{"formula": "ordered MgSe0.5S0.5", "sg": "No. 166", "xc": "HSE06", "calculated band-gap energy [eV]": 2.89}
{"formula": "CaAu9Al2", "sg": "I41/amd", "xc": "r2SCAN", "unscreened plasma energy of the conduction electrons [eV]": 4.67, "lowest of the three principal unscreened plasma energies [eV]": 4.46, "negative of the ratio of the real to the imaginary part of the permittivity at 633 nm": 2.0, "solar absorptivity of the opaque material [%]": 22, "daylight transmission at 10 nm thickness [%]": 41, "hyperbolic window width [eV]": 0.00}